Computed values

formula  space group  system  theory  remark  result
CuIrS2 (11-20)  R-3m  14.3 Å thin film  r2SCAN+SOC  -  surface energy 1.06 J/m2
K2FeGeTe4  I-42m  Ag_Fe, sublattice concentration 1/4  rVV10  -  net spin moment of the cell 13 μB; largest spin moment on one atom 3.294 μB
Pt2Au2Cu3 (010)  P-1  10.7 Å thin film  HSE06 hybrid DFT  doubtful  work function 5.09 eV
Ag2HgGeSe2Te2 (110)  Fmm2  15.3 Å thin film  DFT-LDA  -  electron affinity 4.76 eV